When Y2MgAs2Te (#129) is calculated with DFT-r2SCAN, the computed bandgap is 0.00 eV.